Simulation summary

formula, case, method, remark, result
pristine amorphous Al2O3 surface, "one impact of a neutral 15 eV Ar atom, incident along the normal, aimed at a point 0.1 Å from the highest atom, which is O, on a line that passes 0.10 Å from O at the top and 1.49 Å from Al 0.5 Å below the top, slab at 0 K, depths below the host's highest atom, negative above it", r2SCAN molecular dynamics, "the total energy wasn't well conserved; one trajectory, not a mean; a learned potential made the glass", potential energy gained by the system at time 97.1 fs 8.94 eV; potential energy gained by the system at time 138.9 fs 9.27 eV; potential energy gained by the system at time 180.9 fs 7.41 eV; potential energy gained by the system at time 222.9 fs 6.88 eV; potential energy gained by the system at time 264.9 fs 6.54 eV; potential energy gained by the system at time 306.9 fs 6.24 eV
"hydroxylated m-HfO2 (-111) with 2.3/nm² terminal OH and 2.3/nm² bridging OH, subsequently modified by replacing OH with Br (3.1/nm²)", "recoil ejection of HfBr from the surface, kick along the outward normal to the group HfBr as a whole with ligands that it shared with its neighbours, which has 5 Hf-O, 1 Hf-Br and 1 Br-Hf bonds to the surface and whose Hf lies 2.05 Å below the highest atom, 1.31 nm² cell at 0 K, one trajectory after a recoil of 23.82 eV", r2SCAN molecular dynamics, -, potential energy gained by the system at time 13.3 fs 1.76 eV; potential energy gained by the system at time 25.3 fs 4.14 eV; potential energy gained by the system at time 38.8 fs 6.57 eV; potential energy gained by the system at time 55.3 fs 9.14 eV; potential energy gained by the system at time 73.3 fs 12.19 eV; potential energy gained by the system at time 94.3 fs 14.67 eV